First-principles data

With r²SCAN ΔSCF on r²SCAN+rVV10 geometries, we obtain for an N atom (in a molecule with no bond to the surface; bonded to 2 C; accepting an H bond from O) of intact adsorbed 1,2,4-triazole on SiO₂ (amorphous, 4.1 surface OH per nm²) (at a coverage of 0.69/nm²) (remark: not checked against measurements; one small patch, and a learned potential made the glass; the surface is metastable, as it has a lower form) a core-level N 1s binding-energy shift (relative to N bonded to 2 C in gaseous triazole) of 0.32 eV, an initial-state part of the N 1s shift (relative to N bonded to 2 C in gaseous triazole) of 1.24 eV and a final-state (screening) part of the N 1s shift (relative to N bonded to 2 C in gaseous triazole) of -0.92 eV.

With RPBE ΔSCF on r²SCAN+rVV10 geometries, we obtain for an N atom (bonded to 2 C and Mo, and to Ru of the surface; one of 2 alike) of intact adsorbed Mo(NMe2)4 on Ru(0001), with a quarter layer of O in hcp hollows (2×2) (coverage 0.99 per nm²) (remark: not checked against measurements; partly dissociated, with a bond stretched by over 18%) a core-level N 1s binding-energy shift (relative to N bonded to 2 C and Mo in gaseous Mo(NMe2)4, after adding the adsorbate-free surface's work function) of -0.14 eV.

With r²SCAN ΔSCF on r²SCAN+rVV10 geometries, we obtain for an N atom (bonded to 2 C, and to Ti of the surface) of intact adsorbed imidazole on bare, unpassivated (100) TiN (at a coverage of 0.86/nm²) (remark: not checked against measurements; the hole is probably overscreened in this small cell) a core-level N 1s binding-energy shift (relative to N bonded to 2 C in gaseous imidazole, after adding the adsorbate-free surface's work function) of -1.67 eV and a final-state (screening) part of the N 1s shift (relative to N bonded to 2 C in gaseous imidazole, after adding the adsorbate-free surface's work function) of -3.32 eV.

With PBEsol ΔSCF on HSE06 geometries, we obtain for an N atom (bonded to 3 Si at 1.68 to 1.73 Å; 6.8 Å into the amorphous Si3N4 from the interface) in a stack of structural model 2 of the SiO₂ film on Si₃N₄ (remark: atoms' shifts narrowly missed their lab check; one small model of the interface) a core-level N 1s binding-energy shift (relative to the mean line inside the amorphous Si3N4) of -0.03 eV, an initial-state part of the N 1s shift (relative to the mean line inside the amorphous Si3N4) of -0.07 eV and a final-state (screening) part of the N 1s shift (relative to the mean line inside the amorphous Si3N4) of 0.04 eV.

With r²SCAN ΔSCF on r²SCAN+rVV10 geometries, we obtain for an N atom (bonded to 2 C and Hf, and to Si of the surface) of intact adsorbed Hf(NMe2)4 on amorphous Si3N4 with 4.3 NH2 and 4.3 NH per nm² (coverage 0.86 per nm²) (remark: not checked against measurements; one small patch, and a learned potential made the glass; the surface is metastable, as it has a lower form; a bond of the surface opens) a core-level N 1s binding-energy shift (relative to N bonded to 2 C and Hf in gaseous Hf(NMe2)4) of 0.61 eV, an initial-state part of the N 1s shift (relative to N bonded to 2 C and Hf in gaseous Hf(NMe2)4) of 1.54 eV and a final-state (screening) part of the N 1s shift (relative to N bonded to 2 C and Hf in gaseous Hf(NMe2)4) of -0.93 eV.

With r²SCAN ΔSCF on HSE06 geometries, we obtain for an N atom (bonded to 2 Si at 1.73 to 1.78 Å and 1 Ga at 2.01 Å; 2.7 Å from the defect's centre; 1.4 Å into the amorphous Si3N4 from the interface at the metal face (0001) of Al0.25Ga0.75N) at interstitial H (charge -1; 0.9 Å into the amorphous Si3N4 from the interface at the metal face (0001) of Al0.25Ga0.75N) in a stack of Si3N4 on the polar faces of Al0.25Ga0.75N (remark: atoms' shifts narrowly missed their lab check; one small model of the interface; a bond of the stack has broken; includes this model's interface dipole) a core-level N 1s binding-energy shift (relative to the mean line inside the Al0.25Ga0.75N without the defect) of -0.46 eV.

With r²SCAN ΔSCF on r²SCAN+rVV10 geometries, we obtain for an N atom (bonded to 2 C, and to Zn of the surface) of intact adsorbed pyridine on bare amorphous InGaZnO4 (coverage 0.86 per nm²) (remark: not checked against measurements; one small patch, and a learned potential made the glass) a core-level N 1s binding-energy shift (relative to N bonded to 2 C in gaseous pyridine) of 1.45 eV, an initial-state part of the N 1s shift (relative to N bonded to 2 C in gaseous pyridine) of 2.88 eV and a final-state (screening) part of the N 1s shift (relative to N bonded to 2 C in gaseous pyridine) of -1.43 eV.

With PBEsol ΔSCF on r²SCAN geometries, we obtain for N on O's site next to a vacancy of O in cubic Y2O3 in Ia-3 (charge +1, atom: N with 4 Y at 2.17 to 2.47 Å, part of the defect) (remark: such values missed their lab check) a core-level N 1s binding-energy shift (relative to N on O's site at charge -1) of 0.82 eV.

Calculations on interstitial N in zinc-blende GaAs in F-43m (charge +1, atom: N with 1 Ga at 1.87 Å and 2 As at 1.90 Å, part of the defect) with r²SCAN ΔSCF (remark: such values missed their lab check; one k-point can split like atoms by about 0.3 eV) yield a core-level N 1s binding-energy shift (relative to N on As's site at charge 0) of -0.15 eV, an initial-state part of the N 1s shift (relative to N on As's site at charge 0) of -0.49 eV and a final-state (screening) part of the N 1s shift (relative to N on As's site at charge 0) of 0.34 eV.

With r²SCAN ΔSCF on r²SCAN+rVV10 geometries, we obtain for an N atom (bonded to 2 C and Ti; N-C 1.43 to 1.44 Å, N-Ti 1.95 Å) of intact adsorbed Ti(NMe2)4 on bare, unpassivated (110) RuAl (at a coverage of 1.00/nm²) (remark: not checked against measurements) a core-level N 1s binding-energy shift (relative to N bonded to 2 C and Ti in gaseous Ti(NMe2)4, after adding the adsorbate-free surface's work function) of 0.04 eV, an initial-state part of the N 1s shift (relative to N bonded to 2 C and Ti in gaseous Ti(NMe2)4, after adding the adsorbate-free surface's work function) of 2.14 eV and a final-state (screening) part of the N 1s shift (relative to N bonded to 2 C and Ti in gaseous Ti(NMe2)4, after adding the adsorbate-free surface's work function) of -2.10 eV.

With r²SCAN ΔSCF, we obtain for an Oᵢ-Nᵢ pair in 4H-SiC in P6₃mc, No. 186 (4H polytype, charge +1, on the C site with 4 Si at 1.89 Å, atom: N with 2 C at 1.44 to 1.49 Å and 1 Si at 1.63 Å, part of the defect) (remark: such values missed their lab check) a core-level N 1s binding-energy shift (relative to N on C's site at charge +1) of -0.83 eV, an initial-state part of the N 1s shift (relative to N on C's site at charge +1) of -1.23 eV and a final-state (screening) part of the N 1s shift (relative to N on C's site at charge +1) of 0.40 eV.

Calculations on an N atom (in C9H24HfN3; bonded to 2 C and Hf; one of 3 alike) of the adsorbed product of the step O-H* + Hf(NEtMe)4 → O-Hf(NEtMe)3* + HNEtMe on Ge(100)-(2×1), with one OH and one H on each dimer, and every OH on the same side of the row (coverage 0.78 per nm²) with HSE06 ΔSCF on r²SCAN+rVV10 geometries (remark: not checked against measurements; the product may have lower forms) yield a core-level N 1s binding-energy shift (relative to N bonded to 2 C and Hf in gaseous Hf(NEtMe)4) of -0.51 eV.

Calculations on a Nᵢ-Nᵢ pair in hexagonal GaN (charge 0, atom: N with 4 Ga at 1.86 to 2.03 Å, 2.5 Å from the defect) with r²SCAN ΔSCF (remark: such values missed their lab check) yield a core-level N 1s binding-energy shift (relative to the perfect crystal) of -0.50 eV, an initial-state part of the N 1s shift (relative to the perfect crystal) of -0.51 eV and a final-state (screening) part of the N 1s shift (relative to the perfect crystal) of 0.01 eV.

Calculations on an N atom (bonded to 1 H at 1.02 Å, 1 Al at 1.91 Å and 2 Ga at 1.96 to 1.97 Å; 1.1 Å into the Al0.25Ga0.75N from the interface at the N face (000-1) of Al0.25Ga0.75N) in a stack of Al2O3 on Al0.25Ga0.75N(0001) with PBEsol ΔSCF on HSE06 geometries (remark: atoms' shifts narrowly missed their lab check; one small model of the interface; the glass has partly ordered) yield a core-level N 1s binding-energy shift (relative to the mean line inside the Al0.25Ga0.75N) of 0.77 eV, an initial-state part of the N 1s shift (relative to the mean line inside the Al0.25Ga0.75N) of 0.22 eV and a final-state (screening) part of the N 1s shift (relative to the mean line inside the Al0.25Ga0.75N) of 0.55 eV.

Calculations on an N atom (bonded to 2 H and C, and to Hf of the surface; donating an H bond to O) of intact adsorbed BuNH2 on (-111)-oriented monoclinic HfO₂ after surface hydroxylation (2.3 × 10¹⁴ terminal and 2.3 × 10¹⁴ bridging OH groups/cm²) (at a coverage of 0.76/nm²) with HSE06 ΔSCF on r²SCAN+rVV10 geometries (remark: not checked against measurements) yield a core-level N 1s binding-energy shift (relative to N bonded to 2 H and C in gaseous BuNH2) of -0.18 eV.

Calculations on an N atom (bonded to H, C and N, and to Ti of the surface) of intact adsorbed benzotriazole on bare C54-phase TiSi₂(001) (at a coverage of 0.64/nm²) with r²SCAN ΔSCF on r²SCAN+rVV10 geometries (remark: not checked against measurements; the thin slab distorts; the surface is metastable, as it has a lower form) yield a core-level N 1s binding-energy shift (relative to N bonded to H, C and N in gaseous benzotriazole, after adding the adsorbate-free surface's work function) of -2.46 eV, an initial-state part of the N 1s shift (relative to N bonded to H, C and N in gaseous benzotriazole, after adding the adsorbate-free surface's work function) of 0.15 eV and a final-state (screening) part of the N 1s shift (relative to N bonded to H, C and N in gaseous benzotriazole, after adding the adsorbate-free surface's work function) of -2.61 eV.

Calculations on an N atom (in C2H6N; bonded to 2 C, and to 2 Mo of the surface; one of 2 alike) of reacted Sn(NMe2)4 (split into C4H12N2Sn (on Mo) and 2 × C2H6N (on Mo)) on clean Mo(110) (at a coverage of 0.89/nm²) with r²SCAN ΔSCF on r²SCAN+rVV10 geometries (remark: not checked against measurements; other products may be lower) yield a core-level N 1s binding-energy shift (relative to N bonded to 2 C and Sn in gaseous Sn(NMe2)4, after adding the adsorbate-free surface's work function) of -0.35 eV, an initial-state part of the N 1s shift (relative to N bonded to 2 C and Sn in gaseous Sn(NMe2)4, after adding the adsorbate-free surface's work function) of 1.99 eV and a final-state (screening) part of the N 1s shift (relative to N bonded to 2 C and Sn in gaseous Sn(NMe2)4, after adding the adsorbate-free surface's work function) of -2.34 eV.

Calculations on an N atom (bonded to 4 Ga at 1.93 to 1.95 Å; 1.6 Å into the GaN from the interface at the Ga face (0001) of GaN) in a stack of Al2SiO5 on GaN(0001) with PBEsol ΔSCF on HSE06 geometries (remark: atoms' shifts narrowly missed their lab check; one small model of the interface) yield a core-level N 1s binding-energy shift (relative to the mean line inside the GaN) of 0.12 eV, an initial-state part of the N 1s shift (relative to the mean line inside the GaN) of -0.03 eV and a final-state (screening) part of the N 1s shift (relative to the mean line inside the GaN) of 0.15 eV.

Calculations on an N atom (bonded to 2 Si at 1.61 to 1.64 Å with an angle of 142°; 2.7 Å from the defect's centre; 3.5 Å into the amorphous Si3N4 from the interface at the Ga face (0001) of GaN) at an N vacancy (charge 0; spin moment 1 μB; 5.1 Å into the amorphous Si3N4 from the interface at the Ga face (0001) of GaN) in a stack of Si3N4 on the polar faces of GaN with r²SCAN ΔSCF on HSE06 geometries (remark: atoms' shifts narrowly missed their lab check; one small model of the interface; the mean of any spin-split line; includes a wider rearrangement of the stack; atoms move off their sites) yield a core-level N 1s binding-energy shift (relative to the same atom without the defect) of -2.03 eV.

Calculations on Ta on Al's site in wurtzite AlN in P63mc (charge +2, atom: N with 1 Ta at 1.94 Å and 3 Al at 1.94 to 1.96 Å, 1.9 Å from the defect) with HSE06 ΔSCF on r²SCAN geometries (remark: such values missed their lab check) yield a core-level N 1s binding-energy shift (relative to the perfect crystal) of 1.78 eV.

With r²SCAN ΔSCF on HSE06 geometries, we obtain for an N atom (bonded to 1 H at 1.02 Å and 3 Si at 1.79 to 1.88 Å; bonded to the added H; 2.0 Å into the amorphous Si3N4 from the interface) at interstitial H (charge +1; 1.5 Å into the amorphous Si3N4 from the interface) in a stack of Si3N4 on Si(001) (remark: atoms' shifts narrowly missed their lab check; one small model of the interface) a core-level N 1s binding-energy shift (relative to the same atom without the defect) of 2.82 eV.

Calculations on an N atom (bonded to 2 C and Si, and to Si of the surface) of intact adsorbed SiMe3(NMe2) on bare CoSi₂(111) slab whose topmost trilayer is Si–Co–Si (at a coverage of 0.91/nm²) with r²SCAN ΔSCF on r²SCAN+rVV10 geometries (remark: not checked against measurements) yield a core-level N 1s binding-energy shift (relative to N bonded to 2 C and Si in gaseous SiMe3(NMe2), after adding the adsorbate-free surface's work function) of 1.14 eV, an initial-state part of the N 1s shift (relative to N bonded to 2 C and Si in gaseous SiMe3(NMe2), after adding the adsorbate-free surface's work function) of 3.74 eV and a final-state (screening) part of the N 1s shift (relative to N bonded to 2 C and Si in gaseous SiMe3(NMe2), after adding the adsorbate-free surface's work function) of -2.60 eV.

With PBEsol ΔSCF on HSE06 geometries, we obtain for an N atom (bonded to 4 Ga at 1.94 to 2.05 Å; 2.0 Å from the defect's centre; 1.2 Å into the GaN from the interface at the Ga face (0001) of GaN) at a Ga dangling bond (backed by three N) (charge 0; spin moment 1 μB; 0.6 Å into the GaN from the interface at the Ga face (0001) of GaN) in a stack of slab of GaN with SiO₂-covered polar faces (remark: atoms' shifts narrowly missed their lab check; one small model of the interface; the mean of any spin-split line) a core-level N 1s binding-energy shift (relative to the mean line inside the GaN without the defect) of 0.10 eV.

With r²SCAN ΔSCF, we obtain for N_B in hexagonal BN (at the measured lattice, charge 0, atom: N with 3 B at 1.44 Å, 3.0 Å from the defect) (remark: such values missed their lab check) a core-level N 1s binding-energy shift (relative to the perfect crystal) of -0.17 eV, an initial-state part of the N 1s shift (relative to the perfect crystal) of -0.17 eV and a final-state (screening) part of the N 1s shift (relative to the perfect crystal) of 0.00 eV.

Calculations on an N atom (in H8NSi3; bonded to 3 Si, and to Al of the surface) of reacted trisilylamine (split into H8NSi3 (on Al and O) and H (on Al)) on clean (0001)-oriented α-Al₂O₃ surface (at a coverage of 0.73/nm²) with HSE06 ΔSCF on r²SCAN+rVV10 geometries (remark: not checked against measurements; other products may be lower) yield a core-level N 1s binding-energy shift (relative to N bonded to 3 Si in gaseous SiH3(NSi2H6)) of -1.22 eV.

Calculations on an N atom (bonded to H and 2 C, and to Al of the surface) of intact adsorbed HNEt2 on bare, unpassivated (110) NiAl (at a coverage of 1.08/nm²) with RPBE ΔSCF on r²SCAN+rVV10 geometries (remark: not checked against measurements) yield a core-level N 1s binding-energy shift (relative to N bonded to H and 2 C in gaseous HNEt2, after adding the adsorbate-free surface's work function) of 0.21 eV.

Calculations on C on O's site next to N on O's site in beta-Ga2O3 in C2/m (charge +3, on the O site with 3 Ga at 1.84 to 1.94 Å, atom: N with 1 C at 1.29 Å and 2 Ga at 1.97 to 2.06 Å, part of the defect) with PBEsol ΔSCF on r²SCAN geometries (remark: such values missed their lab check) yield a core-level N 1s binding-energy shift (relative to N on O's site at charge -1) of 3.38 eV.

Calculations on an N atom (bonded to 5 Ti at 2.08 to 2.19 Å; 2.9 Å from the defect's centre; in the electrode's outer plane) at F on N's site (in the electrode's outer plane) in a stack of monoclinic HfO₂(010) sandwiched between TiN(001) electrodes with an excess of 3.7 O atoms/nm² with LAK ΔSCF on r²SCAN geometries (remark: atoms' shifts narrowly missed their lab check; one small model of the interface) yield a core-level N 1s binding-energy shift (relative to the same atom without the defect) of -0.17 eV.

With HSE06 ΔSCF on r²SCAN+rVV10 geometries, we obtain for an N atom (in C6H19N3Sn; bonded to H, 2 C and Sn; donating an H bond to O) of reacted Sn(NMe2)4 (split into C6H19N3Sn (with H from the slab, on Si) and C2H6N (on Si)) on (OH + H)/Si(100)-(2×1) (one pair per dimer, all OH on one side of the row) (at a coverage of 0.85/nm²) (remark: not checked against measurements; other products may be lower) a core-level N 1s binding-energy shift (relative to N bonded to 2 C and Sn in gaseous Sn(NMe2)4) of 0.96 eV.

With r²SCAN ΔSCF on r²SCAN+rVV10 geometries, we obtain for an N atom (in C8H23N4Zr; bonded to 2 C and Zr) of reacted Zr(NMe2)4 (split into C8H23N4Zr (on W) and H (on W)) on clean W(110) (at a coverage of 0.88/nm²) (remark: not checked against measurements; other products may be lower; the hole is probably overscreened in this small cell; a charge-transfer final state, so the main line may lie higher) a core-level N 1s binding-energy shift (relative to N bonded to 2 C and Zr in gaseous Zr(NMe2)4, after adding the adsorbate-free surface's work function) of 0.37 eV and a final-state (screening) part of the N 1s shift (relative to N bonded to 2 C and Zr in gaseous Zr(NMe2)4, after adding the adsorbate-free surface's work function) of -1.77 eV.

With r²SCAN ΔSCF on r²SCAN+rVV10 geometries, we obtain for an N atom (in C8H24N4Ta; bonded to 2 C and Ta, and to Rh of the surface; one of 2 alike) of reacted Ta(NMe2)5 (split into C8H24N4Ta (on Rh) and C2H6N (on Rh)) on clean Rh(111) (at a coverage of 1.01/nm²) (remark: not checked against measurements; other products may be lower) a core-level N 1s binding-energy shift (relative to N bonded to 2 C and Ta in gaseous Ta(NMe2)5, the mean over its unlike such atoms, after adding the adsorbate-free surface's work function) of 0.67 eV, an initial-state part of the N 1s shift (relative to N bonded to 2 C and Ta in gaseous Ta(NMe2)5, the mean over its unlike such atoms, after adding the adsorbate-free surface's work function) of 2.99 eV and a final-state (screening) part of the N 1s shift (relative to N bonded to 2 C and Ta in gaseous Ta(NMe2)5, the mean over its unlike such atoms, after adding the adsorbate-free surface's work function) of -2.32 eV.

Calculations on an N atom (bonded to 1 H at 1.03 Å and 3 Si at 1.80 to 1.83 Å; bonded to the added H; 1.9 Å into the amorphous Si4O5N2 from the interface) at interstitial H (charge +1; 1.7 Å into the amorphous Si4O5N2 from the interface) in a stack of Si(001) with an overlayer of Si₄O₅N₂ with r²SCAN ΔSCF on HSE06 geometries (remark: atoms' shifts narrowly missed their lab check; one small model of the interface) yield a core-level N 1s binding-energy shift (relative to the same atom without the defect) of 2.88 eV.